- Ba4AlSi3 (space group Cm): r2SCAN magnetization M 0.0 μ_B/atom
- Li4Mg2ON2 (space group R3m): r2SCAN+rVV10 magnetization M 0.0 μ_B/atom